Computed values

When LiCu3TiTe4 (space group P-43m) (+3% biaxial strain in the (111) plane) is calculated with DFT-HSE06 (remark: without LO-TO splitting), the highest optical phonon frequency at Γ is 294 1/cm.
We ran vdW-DF-C09 on TiV2Cu (space group F-43m) and found that its N(E) within ~0.2 eV of EF is 1.093 states/eV per atom and its average band velocity magnitude at EF is 2.394 10⁵ m/s.